Computed values

H:Si(001)-2×1, band of the bend of SiH bonded to B and two Si (mixed with the wag of BH2 bonded to two Si; the lower in wavenumber of 2 such; one mode per cell) at the reacting site after the step BH3(g) + H* → BH2* + H2(g) (at a surface Si atom), 2.4 nm² cell by rev-vdW-DF2 (remark: not checked against measurements; other bonds also changed, which the equation doesn't show; the product may have lower forms) -> infrared intensity (per cell, field normal to the surface) 0.5 km/mol